Simulation summary

Q: What does rev-vdW-DF2 give for the reaction SiBrCl3* → SiBrCl2* + Cl* on Si-terminated ZrSi2(021) (axes c < a < b) (remark: this method missed its lab check; DFT didn't follow the whole path)?
A: The reaction barrier measured from the adsorbed reactant is 0.22 eV and the TS energy vs. gas-phase reactant is -0.18 eV.

Task: estimate the r2SCAN+rVV10//rev-vdW-DF2 result for CH2N* → HCN* + H* on Pt(111) (remark: the same calculation in rev-vdW-DF2 missed its lab check).
Answer: reaction barrier measured from the adsorbed reactant 1.20 eV

Q: What does r2SCAN+rVV10//rev-vdW-DF2 give for the splitting of surface-bound MoO2Br2 into adsorbed MoOBr2 and one oxygen adatom on the silicon-terminated (112) face of tetragonal MoSi2 precovered with 7.3 hydrogen atoms per square nanometer (1.24 nm² cell) (remark: the same calculation in rev-vdW-DF2 missed its lab check on clean surfaces' barriers; the surface itself rearranges; the layer rearranges into a higher form than its reference, and a lower one may exist)?
A: The reaction barrier measured from the adsorbed reactant is 0.77 eV, the TS energy vs. gas-phase reactant is -2.63 eV and the ΔΔE_TS (covered − clean, each vs. gas phase) is 0.69 eV.

Task: estimate the rev-vdW-DF2 result for the elementary step Ir(CH2CCH2)* → CH2CCH2* + Ir* on an Si-terminated IrSi(011) slab (lattice setting b < a < c) carrying 16.5 preadsorbed Si per nm² (1.57 nm² cell) (remark: this method missed its lab check on clean surfaces' barriers; the surface itself rearranges; the barrier may be too low, as DFT didn't follow the whole path).
Answer: reaction barrier measured from the adsorbed reactant 1.01 eV, Ea,rev (from separately adsorbed products) 2.41 eV and ΔΔE_TS (covered − clean, each vs. gas phase) -1.16 eV

Task: estimate the optB88-vdW//rev-vdW-DF2 result for MoOCl3* → MoOCl2* + Cl* on Mo(110) precovered with 8.0 Cl/nm² (1.12 nm² cell) (remark: the same calculation in rev-vdW-DF2 missed its lab check on clean surfaces' barriers; the layer rearranges into a higher form than its reference, and a lower one may exist; the barrier may be too high, as the path starts above the reactants' lowest state).
Answer: reaction barrier measured from the adsorbed reactant 0.98 eV

Task: estimate the optB88-vdW//rev-vdW-DF2 result for the reaction Ru(Me-amd)2(CO)2* → Ru(CH3NC(CH3)NCH2)(Me-amd)(CO)2* + H* on Ru(0001) precovered with 7.5 O per nm² (1.59 nm² cell, Me-amd: N,N'-dimethylacetamidinate) (remark: the same calculation in rev-vdW-DF2 missed its lab check on clean surfaces' barriers).
Answer: reaction barrier measured from the adsorbed reactant 0.55 eV and TS energy vs. gas-phase reactant -2.91 eV

Q: What does r2SCAN+rVV10//rev-vdW-DF2 give for SiH3N(CH3)2* → N(CH3)2* + SiH3* on silicon-terminated C54-TiSi2(111) with 8.8 preadsorbed Br/nm² (1.36 nm² cell) (remark: the same calculation in rev-vdW-DF2 missed its lab check on clean surfaces' barriers; the surface itself rearranges; an adsorbed state may be short-lived; it may split as it lands; the layer has a lower arrangement that the search missed; the layer rearranges into a higher form than its reference, and a lower one may exist; the search may have missed a lower arrangement of the layer; may include a further rebuilding of the surface; the layer is metastable; only an estimate, as no saddle converged)?
A: The reaction barrier measured from the adsorbed reactant is 2.13 eV.

Task: estimate the optB88-vdW//rev-vdW-DF2 result for the C2H5–H bond-breaking step C2H6* → C2H5* + H* on Al-terminated D023-ZrAl3(110) (remark: the same calculation in rev-vdW-DF2 missed its lab check).
Answer: reaction barrier measured from the adsorbed reactant 1.38 eV and TS energy vs. gas-phase reactant 1.12 eV